Q: What does MGGAC give for tetragonal RbCdAs (P4/nmm)?
A: The computed band-gap energy is 1.28 eV.

Q: What does AK13 give for tetragonal Zn2SSe (I-42d)?
A: The computed band-gap energy is 3.14 eV.

Q: What does QSGW give for trigonal Mg2SeTe (P3m1) (-1.5% (0001) biaxial strain, out-of-plane dimension fixed)?
A: The computed band-gap energy is 3.75 eV.

Task: estimate the PBEsol result for orthorhombic Hf2Mo2CN2 (Imm2).
Answer: computed band-gap energy 0.00 eV